formula & system & theory & length of the new In-Cl bond in the product [Å] & length of the new P-H bond in the product [Å] \\
\hline
InP(100)-(2×2), ending in P dimers with one H each & etch step *In + *PH + HCl(g) + H2O(g) → *In-Cl + *PH-H + H2O(g) (HCl splitting its H-Cl bond over In and PH, with H2O as the proton's relay), periodic surface cell, 1.39 nm² in area & r²SCAN+rVV10 & 2.60 & 1.42 \\